Calculated properties

Within a collision-limit estimate on r²SCAN-D4//PBE0-D3(BJ), the gas-phase reaction HfCl3(SH) → HfCl3 + SH (remark: not checked against measurements) is found to have a log10 of the upper limit to the high-pressure-limit rate constant (s⁻¹) at 200 °C of -25.4, a log10 of the upper limit to the high-pressure-limit rate constant (s⁻¹) at 300 °C of -18.1 and a log10 of the upper limit to the high-pressure-limit rate constant (s⁻¹) at 400 °C of -12.9.

the gas-phase reaction InCl2(NHMe) → InCl2 + NHMe was studied in a collision-limit estimate on PBE0-D3(BJ) (remark: not checked against measurements), where its log10 of the upper limit to the high-pressure-limit rate constant (s⁻¹) at 200 °C equals -7.6, its log10 of the upper limit to the high-pressure-limit rate constant (s⁻¹) at 300 °C equals -3.0 and its log10 of the upper limit to the high-pressure-limit rate constant (s⁻¹) at 400 °C equals 0.2.

the gas-phase reaction TeMe(iPr) → TeMe + iPr was studied in a collision-limit estimate on ωB97M-V//PBE0-D3(BJ) (remark: not checked against measurements; spin-orbit coupling is treated only roughly), where its log10 of the upper limit to the high-pressure-limit rate constant (s⁻¹) at 200 °C equals -2.9, its log10 of the upper limit to the high-pressure-limit rate constant (s⁻¹) at 300 °C equals 0.9 and its log10 of the upper limit to the high-pressure-limit rate constant (s⁻¹) at 400 °C equals 3.5.

the gas-phase reaction SbH2(OiPr) → SbH2 + OiPr was studied in a collision-limit estimate on r²SCAN-D4//PBE0-D3(BJ) (remark: not checked against measurements), where its log10 of the upper limit to the high-pressure-limit rate constant (s⁻¹) at 200 °C equals -9.5, its log10 of the upper limit to the high-pressure-limit rate constant (s⁻¹) at 300 °C equals -4.6 and its log10 of the upper limit to the high-pressure-limit rate constant (s⁻¹) at 400 °C equals -1.2.

the gas-phase reaction Si(NH2)2(NMe2)2 → Si(NH2)(NMe2)2 + NH2 was studied in a collision-limit estimate on PBE0-D3(BJ) (remark: not checked against measurements), where its log10 of the upper limit to the high-pressure-limit rate constant (s⁻¹) at 200 °C equals -29.1, its log10 of the upper limit to the high-pressure-limit rate constant (s⁻¹) at 300 °C equals -20.6 and its log10 of the upper limit to the high-pressure-limit rate constant (s⁻¹) at 400 °C equals -14.6.

the gas-phase reaction AlCl3(C2H4) → AlCl3 + C2H4 was studied in a collision-limit estimate on r²SCAN-D4//PBE0-D3(BJ) (remark: not checked against measurements), where its log10 of the upper limit to the high-pressure-limit rate constant (s⁻¹) at 200 °C equals 10.7, its log10 of the upper limit to the high-pressure-limit rate constant (s⁻¹) at 300 °C equals 11.7 and its log10 of the upper limit to the high-pressure-limit rate constant (s⁻¹) at 400 °C equals 12.5.

the gas-phase reaction WO2F2 → WO2F + F was studied in a collision-limit estimate on ωB97M(2)//PBE0-D3(BJ) (remark: not checked against measurements), where its log10 of the upper limit to the high-pressure-limit rate constant (s⁻¹) at 200 °C equals -46.0, its log10 of the upper limit to the high-pressure-limit rate constant (s⁻¹) at 300 °C equals -34.8 and its log10 of the upper limit to the high-pressure-limit rate constant (s⁻¹) at 400 °C equals -27.0.

the gas-phase reaction SbCl3(PMe3) → SbCl3 + PMe3 was studied in a collision-limit estimate on ωB97M(2)//PBE0-D3(BJ) (remark: not checked against measurements; at the collision or kT/h limit), where its log10 of the upper limit to the high-pressure-limit rate constant (s⁻¹) at 300 °C equals 13.1 and its log10 of the upper limit to the high-pressure-limit rate constant (s⁻¹) at 400 °C equals 13.1.

Within a collision-limit estimate on r²SCAN-D4//PBE0-D3(BJ), the gas-phase reaction SiMe3(SiH3) → SiMe3 + SiH3 (remark: not checked against measurements) is found to have a log10 of the upper limit to the high-pressure-limit rate constant (s⁻¹) at 200 °C of -15.0, a log10 of the upper limit to the high-pressure-limit rate constant (s⁻¹) at 300 °C of -9.2 and a log10 of the upper limit to the high-pressure-limit rate constant (s⁻¹) at 400 °C of -5.1.

Within a collision-limit estimate on ωB97M-V//PBE0-D3(BJ), the gas-phase reaction IrI → Ir + I (remark: not checked against measurements; spin-orbit coupling is treated only roughly) is found to have a log10 of the upper limit to the high-pressure-limit rate constant (s⁻¹) at 200 °C of -12.0, a log10 of the upper limit to the high-pressure-limit rate constant (s⁻¹) at 300 °C of -7.3 and a log10 of the upper limit to the high-pressure-limit rate constant (s⁻¹) at 400 °C of -4.0.

the gas-phase reaction SiH3(iPr-amd) → SiH3 + iPr-amd (iPr-amd: N,N'-diisopropylacetamidinato) was studied in a collision-limit estimate on PBE0-D3(BJ) (remark: not checked against measurements), where its log10 of the upper limit to the high-pressure-limit rate constant (s⁻¹) at 200 °C equals -20.7, its log10 of the upper limit to the high-pressure-limit rate constant (s⁻¹) at 300 °C equals -13.7 and its log10 of the upper limit to the high-pressure-limit rate constant (s⁻¹) at 400 °C equals -8.8.

the gas-phase reaction Ti(NMe2)3(OH) → Ti(NMe2)3 + OH was studied in a collision-limit estimate on CCSD(T)//PBE0-D3(BJ) (remark: not checked against measurements), where its log10 of the upper limit to the high-pressure-limit rate constant (s⁻¹) at 200 °C equals -37.5, its log10 of the upper limit to the high-pressure-limit rate constant (s⁻¹) at 300 °C equals -28.0 and its log10 of the upper limit to the high-pressure-limit rate constant (s⁻¹) at 400 °C equals -21.3.